DFT results

With harmonic transition-state theory on RPBE//rev-vdW-DF2, we obtain for the reaction CH3OH* → CH3* + OH* on Ir(111) precovered with 7.8 Cl per nm² (1.03 nm² cell) (remark: the search may have missed a lower arrangement of the layer; a lower path, on which other bonds change too, may exist) a decadic logarithm of the reactive sticking coefficient at 300 °C in the absence of blocking by the layer of -32.4.